- Cr3Fe (space group Fm-3m): DFT-r2SCAN (remark: not the ground state; doubtful: it includes the strain energy of another functional's geometry) mixing energy relative to Cr and Fe in the Im$\bar{3}$m structure 175.3 meV per atom
- CrFe3 (space group Fm-3m): DFT-r2SCAN (remark: doubtful: it includes the strain energy of another functional's geometry) mixing energy relative to Cr and Fe in the Im$\bar{3}$m structure 83.68 meV per atom